Formula & Space group & Theory & Result \\
\hline
SnPb3C2Ge2 & Pmm2, orthorhombic & optB88-vdW & DOS near EF (about ±0.2 eV) 0.281 states/eV per atom \\
PbZn4Se3Te2 & R3m, rhombohedral & r2SCAN+rVV10 & V/N 27.1 Å³/atom \\